Compound	System	Method	Remark	BE(Hf 4f7/2) relative to E_vac of the surface prior to adsorption (single-line experimental calibration) [eV]
OH-terminated amorphous HfO2 (6.7 OH nm⁻²)	surface Hf atom (bonded to 6 O, and to O of the adsorbate; 3.3 Å below the adsorbate-free surface's top heavy atom) beside intact adsorbed CF3COOH, adsorbed at an areal density of 0.84/nm²	PBEsol ΔSCF on r²SCAN+rVV10 geometries	its lab check passed, but had no case like this; one small patch, and a learned potential made the glass; its calibration, in a metal, may not carry over; at best metastable, as a reacted form is lower; a bond of the surface opens; less sure for a transition metal in a compound	20.33